Calculated properties

We ran r2SCAN on an isolated Ir solute atom in MoB-type tungsten monoboride and found that its solution enthalpy ΔH_sol of iridium is 1.18 eV, its E_sol(Ir) at the solubility limit is 1.59 eV and its volume change per Ir solute atom is 0.3 Å³.
When an isolated Ir solute atom in B27 titanium monosilicide is calculated with r2SCAN, the solution enthalpy ΔH_sol of iridium is 0.11 eV, the E_sol(Ir) at the solubility limit is 1.74 eV and the volume change per Ir solute atom is 6.5 Å³.